[r2SCAN meta-GGA] Sc3Zr (space group P21/m, monoclinic): formation energy = -0.01 eV per atom
[DFT (PBEsol)] GdErB3C2 (space group Amm2, orthorhombic), (1,1) superlattice (remark: doubtful): density of states N(E) averaged over approximately EF ± 0.4 eV = 0.985 states/eV per atom
[DFT (PBEsol)] RbK2Cu3P2 (space group R-3m): formation energy = -0.31 eV per atom
[PBEsol+DMFT] MoNi3 (space group P63/mmc, hexagonal): calculated energy band gap = 0.00 eV